First-principles data

Crystal & Symmetry & Method & Remark & ΔH$_f$ [eV per atom] \\
\hline
YScAuAg & F-43m & HSE06 hybrid DFT & doubtful: it includes the strain energy of another functional's geometry & -0.59 \\